Simulation summary

DFT (LDA) gives YRhC in P42/mmc, #131 (at the lattice parameters of YCoC) a density of states within about 0.2 eV of the Fermi level of 0.479 states/eV per atom.
MACE-MPA-0 (machine-learned potential) gives Mn3CrCoGe3 in P6322, #182 (remark: without LO-TO splitting) a highest zone-center phonon of 297 cm-1.
PET-OMat-S (machine-learned potential) predicts that Mn2CuGaN in P4/mmm, #123 (remark: not the ground state; without LO-TO splitting) has a highest zone-center phonon of 656 cm-1.
r²SCAN+SOC predicts that Ti4GaSiC2 in P-6m2, #187 has a density of states within about 0.2 eV of the Fermi level of 0.344 states/eV per atom.